| crystal | space group | system | method | remark | result |
|---|---|---|---|---|---|
| ZnKSbS3 | P2_1/m | - | r²SCAN+rVV10 | - | NN Zn–S separation 2.34 Å; NN Sb–S separation 2.44 Å; NN K–S separation 3.18 Å |
| C17H14CuN5S | P-1 | - | r²SCAN+rVV10 | - | per-atom electron population of the occupied Cu(3d) states 9.7; occupied Cu 3d band center relative to the valence band maximum -0.94 eV; per-atom electron population of the occupied C(2p) states 2.5; occupied C 2p band center relative to the valence band maximum -6.41 eV; per-atom electron population of the occupied N(2p) states 3.2; occupied N 2p band center relative to the valence band maximum -6.00 eV |
| CaCs2I3Br | Immm | - | DFT-HSE06 | - | theoretical band gap 5.08 eV |
| C16H10O10Zn2 | P-1 | - | r²SCAN+rVV10 | - | Pugh's ratio B/G 2.09; longitudinal speed of sound 4.42 km s⁻¹; S-wave velocity V_S 2.39 km s⁻¹; average sound velocity 2.67 km s⁻¹; T_D 374 K; κ_min 1.1 W/m-K |
| Sn2Rh2Ba | P4/nmm | - | DFT-r2SCAN | - | free-carrier plasma energy without interband screening 3.41 eV; lowest bare plasma energy over all polarisations 1.80 eV; lowest-energy plasmon 11.50 eV; LSPR quality factor −ε′/ε″ (λ = 633 nm) 0.20; absorptance averaged over the solar spectrum in the opaque limit 40 %; visible light transmittance of a 10 nm film 33 % |
| Cs2OsCl6 | Fm-3m | - | r²SCAN+rVV10 | - | electron DOS effective mass 8.5 mₑ; effective density of states for electrons at T = 300 K 6.2e+20 per cm³; gap to the next-higher conduction band in the same spin channel 0.00 eV; ΔE from CBM to opposite-spin CBM 1.56 eV; hole effective mass m_p* 10 mₑ; hole DOS effective mass 12 mₑ |
| Co4Cs7F15 | P2_1/c | - | r²SCAN+U | - | ΔH_f -2.73 eV per atom |
| In2AuIrMg2Li2 | P-4m2 | 193Ir Mössbauer parameters | DFT-r2SCAN | - | δ_IS (Ir, rel. to Ir metal) -0.06 mm/s |
| Zr3FeGa3 | C2/m | - | DFT-r2SCAN | - | maximum sphere-projected spin moment 2.60 Bohr magnetons |
| BiScO3 | Pnma | - | DFT-HSE06 | - | theoretical direct band gap 4.04 eV; theoretical band gap with SOC 3.52 eV; theoretical lowest direct bandgap including spin-orbit interaction 3.55 eV |
| K3CaPu2O9 | P-3m1 | - | DFT-HSE06 | - | theoretical direct band gap 2.49 eV |
| In2IrNd | Cmcm | - | DFT-r2SCAN | metallic, and in good metals electrons carry most of the heat | electronic heat conductivity λ_e at 300 K by the Wiedemann–Franz–Lorenz law 18 W/m-K; Pugh's ratio B/G 2.98; longitudinal speed of sound 3.66 km s⁻¹; S-wave velocity V_S 1.76 km s⁻¹; average sound velocity 1.98 km s⁻¹; T_D 208 K; κ_min 0.50 W/m-K |
| Cu12As4S13 | I-43m | - | DFT-HSE06 | - | theoretical band gap in one spin channel 2.50 eV |
| V2MgCu2O8 | P2_1/c | - | DFT-r2SCAN | - | magnetization M 0.00 μ_B/atom |
| GeSi2S6 | C2/c | - | DFT-r2SCAN | - | single-crystal elastic constant C46 6.2 GPa |
| SnGaLiF6 | P312 | - | DFT-r2SCAN | - | B_0 66 GPa |